We ran VASP (PBE-MBD) on SiH$_{2}$Br$_{2}$ and found that its lattice energy is 40.3 kJ/mol and its molar volume is 68.8 cm³/mol.